Simulation summary

[hybrid DFT (HSE06)] 2H-ZnS, temperature: 300: κph at 300 K along the most thermally conductive direction, from the BTE at the HSE06 level = 36.64 W/m·K, isotopically pure mean κL at 300 K (HSE06, BTE) = 39.23 W/m·K, 4ph share of the total scattering rate of heat-carrying phonons at 300 K (HSE06 phonon BTE) = 20.2 %, mean free path above which phonons carry half of the heat at 300 K (Boltzmann transport, HSE06) = 389.3 nm, HSE06 lattice thermal conductivity in the a direction at 300 K from the phonon BTE = 35.60 W/m·K, HSE06 phonon thermal conductivity in the b direction at 300 K from Boltzmann transport theory = 35.60 W/m·K; vs measured: ZnS (wurtzite, P63mc): thermal conductivity 27 W/(m K) (in the basal plane)
[DFT (r2SCAN)] orthorhombic HoScPd (No. 62): current spin polarization P (majority minus minority) = 0.00 %, smallest principal plasma frequency = 1.80 eV, free-carrier plasma frequency along the direction where it is highest = 2.79 eV, resistivity–MFP product = 21.9 10⁻¹⁶ Ω m², ρλ along the best axis = 15.8 10⁻¹⁶ Ω m², resistivity–mean free path product along the least favorable axis = 31.3 10⁻¹⁶ Ω m²